First-principles data

Formula & System & Method & Remark & Result \\
\hline
gaseous GeH3(SiMe3) & name: (trimethylsilyl)germane & binary-encounter-Bethe (BEB) theory on Hartree-Fock orbitals with an ωB97M-V threshold & not checked against measurements & σ$_{max}$ (total electron-impact ionization) 16.6 Å²; electron energy at the ionization cross section maximum 66 eV \\
gaseous Zr(OiPr) & name: isopropoxozirconium & binary-encounter-Bethe (BEB) theory on Hartree-Fock orbitals with an ωB97M-V threshold & not checked against measurements; Hartree-Fock's electronic state may differ from DFT's & σ$_{max}$ (total electron-impact ionization) 15.0 Å²; electron energy at the ionization cross section maximum 66 eV \\
gaseous IrO2Br & name: bromodioxoiridium & binary-encounter-Bethe (BEB) theory on Hartree-Fock orbitals with an ωB97M-V threshold & not checked against measurements; Hartree-Fock's electronic state may differ from DFT's & σ$_{max}$ (total electron-impact ionization) 10.1 Å²; electron energy at the ionization cross section maximum 84 eV \\
gaseous BH2I & name: iodoborane & binary-encounter-Bethe (BEB) theory on Hartree-Fock orbitals with an ωB97M-V threshold & not checked against measurements & σ$_{max}$ (total electron-impact ionization) 7.90 Å²; electron energy at the ionization cross section maximum 58 eV \\
gaseous CoCl2(AsH3) & name: (arsine)dichlorocobalt & binary-encounter-Bethe (BEB) theory on Hartree-Fock orbitals with an ωB97M-V threshold & not checked against measurements; Hartree-Fock's electronic state may differ from DFT's & σ$_{max}$ (total electron-impact ionization) 13.8 Å²; electron energy at the ionization cross section maximum 70 eV \\
gaseous chd & name: 1,3-cyclohexadiene & binary-encounter-Bethe (BEB) theory on Hartree-Fock orbitals with an ωB97M-V threshold & - & σ$_{max}$ (total electron-impact ionization) 13.9 Å² \\
gaseous TaH4 & name: tantalum tetrahydride & binary-encounter-Bethe (BEB) theory on Hartree-Fock orbitals with an ωB97M-V threshold & not checked against measurements; Hartree-Fock's electronic state may differ from DFT's & σ$_{max}$ (total electron-impact ionization) 7.04 Å²; electron energy at the ionization cross section maximum 62 eV \\
gaseous Ge(vinyl)3 & name: trivinylgermanium & binary-encounter-Bethe (BEB) theory on Hartree-Fock orbitals with an ωB97M-V threshold & not checked against measurements & σ$_{max}$ (total electron-impact ionization) 18.0 Å²; electron energy at the ionization cross section maximum 68 eV \\
gaseous Sn(O2CH) & name: (formato)tin & binary-encounter-Bethe (BEB) theory on Hartree-Fock orbitals with an ωB97M-V threshold & not checked against measurements & σ$_{max}$ (total electron-impact ionization) 8.40 Å²; electron energy at the ionization cross section maximum 72 eV \\
gaseous VI & name: vanadium monoiodide & binary-encounter-Bethe (BEB) theory on Hartree-Fock orbitals with an ωB97M-V threshold & not checked against measurements; its ionization threshold is unsure; Hartree-Fock's electronic state may differ from DFT's & σ$_{max}$ (total electron-impact ionization) 9.97 Å²; electron energy at the ionization cross section maximum 50 eV \\
gaseous dmae & name: 2-dimethylaminoethoxyl radical & binary-encounter-Bethe (BEB) theory on Hartree-Fock orbitals with an ωB97M-V threshold & - & σ$_{max}$ (total electron-impact ionization) 13.6 Å² \\
gaseous AsCl2(NHtBu) & name: (tert-butylamino)dichloroarsine & binary-encounter-Bethe (BEB) theory on Hartree-Fock orbitals with an ωB97M-V threshold & not checked against measurements & σ$_{max}$ (total electron-impact ionization) 21.7 Å²; electron energy at the ionization cross section maximum 74 eV \\